DFT results

r²SCAN predicts that TiMoP2 in No. 194 has an elastic constant C33 of 374.4 GPa, an elastic constant C44 of 180.0 GPa, a Poisson's ratio (Hill average) of 0.241, a longitudinal speed of sound in a polycrystal of 7.561 km/s, a transverse speed of sound in a polycrystal of 4.418 km/s and an elastic Debye temperature of 594.5 K.

r²SCAN gives LaScCu2O4 in No. 164 an elastic constant C33 of 279.9 GPa, an elastic constant C44 of 12.27 GPa, a Poisson's ratio (Hill average) of 0.393, a longitudinal speed of sound in a polycrystal of 5.587 km/s, a transverse speed of sound in a polycrystal of 2.342 km/s and an elastic Debye temperature of 316.0 K.

r²SCAN gives PbB2SnO6 in R-3 an elastic constant C33 of 119.3 GPa, an elastic constant C44 of 41.62 GPa, a Poisson's ratio (Hill average) of 0.318, a longitudinal speed of sound in a polycrystal of 5.590 km/s, a transverse speed of sound in a polycrystal of 2.890 km/s and an elastic Debye temperature of 419.1 K.

r²SCAN gives Hf8Ru3Pd in No. 123 an elastic constant C33 of 207.9 GPa, an elastic constant C44 of 72.69 GPa, a Poisson's ratio (Hill average) of 0.293, a longitudinal speed of sound in a polycrystal of 4.292 km/s, a transverse speed of sound in a polycrystal of 2.324 km/s and an elastic Debye temperature of 291.2 K.

GGA-PBEsol predicts that RbLiZnS2 in No. 119 has an elastic constant C33 of 51.87 GPa, an elastic constant C44 of 15.36 GPa, a Poisson's ratio (Hill average) of 0.238, a longitudinal speed of sound in a polycrystal of 4.189 km/s, a transverse speed of sound in a polycrystal of 2.455 km/s and an elastic Debye temperature of 294.0 K.

r²SCAN gives LaNi2Ga in No. 194 an elastic constant C33 of 124.1 GPa, an elastic constant C44 of 21.19 GPa, a Poisson's ratio (Hill average) of 0.334, a longitudinal speed of sound in a polycrystal of 4.305 km/s, a transverse speed of sound in a polycrystal of 2.149 km/s and an elastic Debye temperature of 272.9 K.

r²SCAN predicts that TaNb2W4Cu in No. 166 has an elastic constant C33 of 398.8 GPa, an elastic constant C44 of 72.86 GPa, a Poisson's ratio (Hill average) of 0.339, a longitudinal speed of sound in a polycrystal of 4.887 km/s, a transverse speed of sound in a polycrystal of 2.413 km/s and an elastic Debye temperature of 318.9 K.

GGA-PBEsol gives Ag2TiN2 in No. 164 an elastic constant C33 of 231.5 GPa, an elastic constant C44 of 19.61 GPa, a Poisson's ratio (Hill average) of 0.373, a longitudinal speed of sound in a polycrystal of 5.370 km/s, a transverse speed of sound in a polycrystal of 2.419 km/s and an elastic Debye temperature of 353.6 K.

r²SCAN predicts that AgHg2GaS4 in No. 121 has an elastic constant C33 of 73.38 GPa, an elastic constant C44 of 23.16 GPa, a Poisson's ratio (Hill average) of 0.375, a longitudinal speed of sound in a polycrystal of 3.727 km/s, a transverse speed of sound in a polycrystal of 1.665 km/s and an elastic Debye temperature of 194.5 K.

r²SCAN gives KTlCl2 in No. 166 an elastic constant C33 of 28.33 GPa, an elastic constant C44 of 14.93 GPa, a Poisson's ratio (Hill average) of 0.319, a longitudinal speed of sound in a polycrystal of 2.824 km/s, a transverse speed of sound in a polycrystal of 1.457 km/s and an elastic Debye temperature of 152.7 K.

HSE predicts that La3Sb2Te in No. 164 has an elastic constant C33 of 81.69 GPa, an elastic constant C44 of 48.10 GPa, a Poisson's ratio (Hill average) of 0.258, a longitudinal speed of sound in a polycrystal of 3.975 km/s, a transverse speed of sound in a polycrystal of 2.269 km/s and an elastic Debye temperature of 230.6 K.

GGA-PBEsol predicts that CoNi2InSb in No. 187 has an elastic constant C33 of 269.4 GPa, an elastic constant C44 of 54.31 GPa, a Poisson's ratio (Hill average) of 0.326, a longitudinal speed of sound in a polycrystal of 4.973 km/s, a transverse speed of sound in a polycrystal of 2.528 km/s and an elastic Debye temperature of 341.5 K.

GGA-PBEsol gives SnSe3 in No. 129 (remark: doubtful: it relaxed to a cell whose proportions differ from the given one's by over 8%) an elastic constant C33 of 38.81 GPa, an elastic constant C44 of 3.56 GPa and a Poisson's ratio (Hill average) of 0.365.

r2SCAN+rVV10 predicts that NbPtS3Se in P3m1 has an elastic constant C33 of 34.97 GPa, an elastic constant C44 of 16.40 GPa and a Poisson's ratio (Hill average) of 0.231.

GGA-PBEsol predicts that Rb2NiH4 in No. 139 has an elastic constant C33 of 31.91 GPa, an elastic constant C44 of 6.98 GPa, a Poisson's ratio (Hill average) of 0.296, a longitudinal speed of sound in a polycrystal of 2.925 km/s, a transverse speed of sound in a polycrystal of 1.573 km/s and an elastic Debye temperature of 195.2 K.

SG4 predicts that Hg2SiSe4 in No. 121 (keeping the Hg2SiS4 lattice) has an elastic constant C33 of 56.27 GPa, an elastic constant C44 of 18.29 GPa, a Poisson's ratio (Hill average) of 0.393, a longitudinal speed of sound in a polycrystal of 3.027 km/s, a transverse speed of sound in a polycrystal of 1.269 km/s and an elastic Debye temperature of 148.0 K.